| compound | symmetry | system | functional | result |
|---|---|---|---|---|
| GaAl2As3 | P3m1 | -2.4% biaxial strain in the (0001) plane | DFT (PBE) | strain energy 13.46 meV per atom; average in-plane stress (tensile positive) -3.939 GPa |
| monoclinic In₂Ga₃Al₃N₈ | #8 | +1% strain applied along the [001] axis | DFT (PBE) | strain energy 0.898 meV per atom; uniaxial stress σ (positive in tension) 2.435 GPa |
| BiSbI₆ | - | nanosheet, uniaxial Δa/a0 = -2%, with a the shortest lattice vector | PET-OMat-S (machine-learned potential) | strain energy 0.826 meV per atom; uniaxial stress as force per unit width (positive for tension) -0.206 N/m |
| fcc Ti | - | (110) biaxial strain, ε = -1.5% | EAM (force field) | strain energy 4.732 meV per atom; average in-plane stress (tensile positive) -2.763 GPa |